| compound | case | theory | remark | activation barrier (from the adsorbed state) [eV] | transition-state energy (relative to the separated reactants) [eV] | reverse barrier (from the adsorbed products) [eV] | overall barrier (largest rise from any state to a later one, desorption included) [eV] |
|---|---|---|---|---|---|---|---|
| amorphous SiO2 slab terminated with OH at an areal density of 4.1 nm⁻² | etch step (*O)Si(OH)3 + H2O(g) + H2O(g) → *OH + H2O(g) + Si(OH)4(g) (H2O breaking the last Si-O back bond, with a second H2O as the proton's relay; once the site has reacted with 2 H2O), at the Si that starts bonded to O at 1.62, O at 1.63, O at 1.63 and O at 1.63 Å, whose 1.63 Å bond breaks, 1.45 nm² cell | HSE06-D3(BJ)//r2SCAN+rVV10 with a CCSD(T) cluster correction | r2SCAN+rVV10 missed its lab check on barriers; one patch of a glass that a learned potential made; one site of one small amorphous model; the saddle may be that of another motion; the surface is metastable, as it has a lower form | 1.83 | 0.55 | 1.33 | 2.11 |